Calculated properties

Task: estimate the r²SCAN result for substitutional Al at the Σ5(210)[001] symmetric tilt grain boundary in fcc Cu (one Al atom per 0.14 nm² of boundary, pulled along its normal at 0 K with the lateral lattice held, 30-site bicrystal 3.6 Å across at its narrowest with boundaries 12 Å apart, strain counted from the clean bicrystal's length).
Answer: distance between the Al-Cu neighbours that the load stretches most (at the highest stress) 3.56 Å, radius of the largest empty sphere at the stress maximum, to the nearest atomic centre 2.3 Å and maximum interatomic lateral slip at the point of maximum stress 0.2 Å